Computed values

Formula, System, Theory, Remark, First-neighbour distance of the Hf atom [Å]
Hf interstitial in a-Si₃N₄, "charge +2 e, most stable site in each amorphous cell, cell-averaged", DFT-r2SCAN, this method missed its lab check; a learned potential made the glass; the guest binds to a flaw of the glass in some cells, 2.04